Simulation summary

methyl-functionalized amorphous SiO₂ (model of SiOCH) with 2.8 Si-CH₃/nm² and 1.4 OH/nm², reaction C2H3O2* + H2 → AcOH + H* at a full inhibitor layer of acetic acid (bound by AcOH + OH* → C2H3O2* + H2O; 0.7 per nm²), 1.45 nm² periodic slab model | r2SCAN+rVV10 (remark: one patch of a glass that a learned potential made; the slab may have a lower form) | Bader partial charge on the reacting Si atom in the transition-state structure 3.30 e